Formula & Space group & System & Theory & Enthalpy change ΔH at a tensile strain of 1% [meV/atom] & Enthalpy change ΔH at a tensile strain of 2.5% [meV/atom] & Enthalpy change ΔH at a tensile strain of 5% [meV/atom] & Enthalpy change ΔH at a tensile strain of 7.5% [meV/atom] & Enthalpy change ΔH at a tensile strain of 10% [meV/atom] \\
\hline
cubic Cu (copper) & Fm-3m, No. 225 & under a constant hydrostatic tension of 2 GPa, in tension along [100], other stresses relaxed, stress and strain counted from the hydrostatic state & r²SCAN & 0.3 & 1.9 & 7.9 & 18.3 & 33.0 \\